compound; method; remark; result
Zn diffusion in bulk hcp Ru; DFT (r2SCAN); this method missed its lab check; activation energy including any defect formation 4.71 eV
diffusive transport of tantalum along the Σ3[1-10](112) symmetric tilt GB in molybdenum (bcc); RPBE; the same calculation in r2SCAN missed its lab check; "activation energy including any defect formation (along [1-10]) 3.74 eV; activation energy including any defect formation (along [11-1]) 3.62 eV; activation energy in the easiest direction minus the bulk's -0.40 eV; activation energy in the easiest direction minus the bulk's, plus the segregation energy -0.36 eV"